DFT results

PBEsol predicts that RuCuAl<sub>2</sub> [P4/mmm, #123] has an E<sub>f</sub> of -0.51 eV per atom. revTPSS gives ordered PtGe<sub>0.5</sub>Si<sub>0.5</sub> [Pmc2<sub>1</sub>, #26] (+2% biaxial strain parallel to (001)) a theoretical E<sub>gap</sub> of 0.00 eV. PBE predicts that Mn<sub>3</sub>SeO<sub>6</sub> [R3, #146] (remark: doubtful: it includes the strain energy of another functional's geometry) has an E<sub>f</sub> of -1.33 eV per atom. PBEsol predicts that GaB<sub>12</sub>C<sub>2</sub> [R-3m, #166] (uniaxial strain ε = +2.4% along [0001]) (remark: doubtful: the average over energy may be far from the value at the Fermi level itself, and can even change the other way) has a density of states N(E) averaged over approximately E<sub>F</sub> ± 0.4 eV of 0.128 states/eV per atom.